rev-vdW-DF2//r2SCAN+rVV10 run on α-cristobalite SiO2(101) with 4.9 single Si-OH groups per nm², reaction O-H* + SiH2(NHtBu)2 → O-SiH2(NHtBu)* + tBuNH2 (first ligand exchange), slab model with a 1.63 nm² lateral cell (remark: not checked against measurements) finished: energy of adsorption before reaction, with negative values for bound states = -1.09 eV, E(separated products) − E(separated reactants) = -1.14 eV, reaction energy from separated reactants to adsorbed products, before desorption = -1.58 eV, energy required to desorb the gaseous product = 0.44 eV
ωB97M-V//r2SCAN+rVV10 run on (2×1) Si(100) with H on every dimer atom, one each, etch step (*Si)2(*SiH)SiH + H2O(g) → (*Si)2SiH(OH) + *SiH2 (H2O breaking the Si-Si dimer bond), periodic surface cell, 1.18 nm² in area (remark: not checked against measurements) finished: energy of adsorption before the reaction step (negative if bound) = -0.26 eV, reaction energy from the separated reactants to the product = -0.85 eV, energy change of reaction from isolated reactants to product, best site found = -0.87 eV
r2SCAN+rVV10 run on Si0.5Ge0.5(100)-(2×1), with one H on each dimer atom, etch step (*Ge)2(*SiH)GeH + CH3(g) → (*Ge)2(*SiH)Ge• + CH4(g) (CH3• taking H), 1.22 nm² cell (remark: not checked against measurements; one random arrangement of the alloy) finished: energy of adsorption before the reaction step (negative if bound) = -0.08 eV, energy of reaction between the separated reactants and the separated products = -1.49 eV, reaction energy from the separated reactants to the adsorbed products, before desorption = -1.62 eV, E_des(product) = 0.14 eV
r2SCAN+rVV10 run on beta-Si3N4 (0001) surface, 6.0 NH2/nm² + 6.0 NH/nm², reaction N-H* + WCl5 → N-WCl4* + HCl (first ligand exchange), slab model with a 1.50 nm² lateral cell (remark: not checked against measurements) finished: energy of adsorption before reaction, with negative values for bound states = -1.57 eV, reaction energy from separated reactants to adsorbed products, before desorption = -1.07 eV